Within LAK on r²SCAN geometries, a Ga atom (bonded to 5 O; to 4 O without the defect; 3.87 Å from the defect) at an O vacancy (charge 0; the missing O was bonded to 3 Ga; nearest metals Ga at 1.9 Å, Ga at 2.2 Å, Ga at 2.4 Å, Ga at 2.6 Å and Ga at 3.9 Å) in indium gallium oxide (amorphous, 1 In per 5 Ga) (remark: such values missed their lab check; a learned potential made the glass) is found to have a ⁷¹Ga QCC (C_Q) of 14.4 MHz.
Within HSE06 on r²SCAN geometries, a Ga atom (bonded to 4 O at 1.83 to 1.90 Å) (the higher in coupling of 2 such) in gallium zinc oxide (amorphous, 5 Ga per 1 Zn) (melt-quench model no. 3, without defects) (remark: such values missed their lab check; a learned potential made the glass) is found to have a ⁷¹Ga QCC (C_Q) of 19.6 MHz.
Within r2SCAN, a Ga atom (with a share of the trapped electrons; neighbours O at 1.86, 1.88 and 2.03 Å; nearest metal Ga at 2.72 Å; 1.51 Å from the defect) at an O vacancy (charge 0; the missing O was bonded to 2 Ga and 1 Zn; nearest metals Ga at 1.5 Å, Ga at 1.7 Å, Zn at 2.6 Å, Zn at 3.2 Å and Ga at 3.6 Å) in amorphous Ga-Zn oxide (Ga:Zn = 2:1) (remark: such values missed their lab check; a learned potential made the glass) is found to have a ⁷¹Ga QCC (C_Q) of 19.7 MHz and a ηQ of 0.56.
A Ga atom (bonded to 4 O; 3.80 Å from the defect) at interstitial H (charge -1; as H on metal; nearest metals Ga at 1.5 Å, Ga at 2.6 Å, Ga at 3.4 Å, Ga at 3.4 Å and Ga at 3.5 Å) in Ga2O3 (amorphous) was studied in LAK on r²SCAN geometries (remark: such values missed their lab check; a learned potential made the glass; usually not the lowest form at this charge), where its ⁷¹Ga QCC (C_Q) equals 10.5 MHz.
A Ga atom (bonded to 4 O; 3.86 Å from the defect) at interstitial H (charge -1; as H on metal; nearest metals Zn at 1.6 Å, Ga at 1.8 Å, Ga at 2.4 Å, Ga at 2.8 Å and Ga at 2.9 Å) in amorphous In-Ga-Zn-O (In:Ga:Zn = 1:4:1) was studied in LAK on r²SCAN geometries (remark: such values missed their lab check; a learned potential made the glass; usually not the lowest form at this charge; includes a lasting rearrangement of the glass), where its ⁷¹Ga QCC (C_Q) equals -30.6 MHz.
Within r2SCAN, a Ga atom (bonded to 5 O at 1.87 to 2.09 Å) in indium gallium oxide (amorphous, 1 In per 2 Ga) (melt-quench model no. 4, without defects) (remark: such values missed their lab check; a learned potential made the glass) is found to have a ⁷¹Ga QCC (C_Q) of 9.8 MHz and a ηQ of 0.76.